First-principles data

Calculations on C11H7N in P21 with HSE06+D3 yield a shortest distance from N to its first shell of neighbours of 1.157 Å and a longest distance from N to its first shell of neighbours of 1.157 Å.

With HSE06, we obtain for Ba2Sr4N3H3 in C2/m a shortest distance from N to its first shell of neighbours of 2.550 Å and a longest distance from N to its first shell of neighbours of 2.697 Å.

Calculations on HfZr3N4 in C2/m with r²SCAN yield a shortest distance from N to its first shell of neighbours of 2.234 Å and a longest distance from N to its first shell of neighbours of 2.322 Å.

With r²SCAN, we obtain for ScBN2 in C2/m a shortest distance from N to its first shell of neighbours of 1.412 Å and a longest distance from N to its first shell of neighbours of 1.565 Å.

With r2SCAN+D3(BJ), we obtain for C4H4N8 in P2_1/c a shortest distance from N to its first shell of neighbours of 1.246 Å and a longest distance from N to its first shell of neighbours of 1.370 Å.

Calculations on C5H11NO2 in P2_1/c with r2SCAN+D3(BJ) yield a shortest distance from N to its first shell of neighbours of 1.011 Å and a longest distance from N to its first shell of neighbours of 1.017 Å.

With r²SCAN, we obtain for TaNbN2 in Cm a shortest distance from N to its first shell of neighbours of 1.962 Å and a longest distance from N to its first shell of neighbours of 2.142 Å.

With r2SCAN+D3(BJ), we obtain for C10H6N2O4 in P-1 (remark: doubtful) a shortest distance from N to its first shell of neighbours of 1.223 Å and a longest distance from N to its first shell of neighbours of 1.228 Å.

Calculations on C2As2F12N2Te4 in P2_1/c with HSE06+D3 yield a shortest distance from N to its first shell of neighbours of 1.153 Å and a longest distance from N to its first shell of neighbours of 1.153 Å.

Calculations on HgN6 in P2_1/c with rev-vdW-DF2 yield a shortest distance from N to its first shell of neighbours of 1.153 Å and a longest distance from N to its first shell of neighbours of 1.230 Å.

With r2SCAN+D3(BJ), we obtain for C4H3Cl2NS in P2_1/c a shortest distance from N to its first shell of neighbours of 1.296 Å and a longest distance from N to its first shell of neighbours of 1.368 Å.

Calculations on C12Cl8N4S2 in C2/m with HSE06+D3 yield a shortest distance from N to its first shell of neighbours of 1.295 Å and a longest distance from N to its first shell of neighbours of 1.454 Å.

Calculations on HfZr2VN4 in Cm with PBEsol yield a shortest distance from N to its first shell of neighbours of 2.121 Å and a longest distance from N to its first shell of neighbours of 2.294 Å.

With HSE06, we obtain for Na2CN2 (sodium carbodiimide) in C2/m a shortest distance from N to its first shell of neighbours of 1.232 Å and a longest distance from N to its first shell of neighbours of 1.232 Å.

Calculations on C4H4N6S2 in C2/c with r2SCAN+D3(BJ) yield a shortest distance from N to its first shell of neighbours of 1.045 Å and a longest distance from N to its first shell of neighbours of 1.366 Å.